Computed values

PBEsol + Landauer transport gives the O dopant at a symmetric tilt grain boundary in bcc Mo (Σ17, boundary plane (530), rotation axis [001]) (interstitial, 1.15 solute atoms per nm²) (remark: the same calculation in r2SCAN missed its lab check on pure metals' clean boundaries; may not be converged) an additional specific resistance due to the solute of 0.013 fΩ m², a resistance-area product of 0.824 fΩ m², an average reflection probability R of 50.5 % and an area-normalized Landauer conductance of 0.6123 ×10¹⁵ S/m².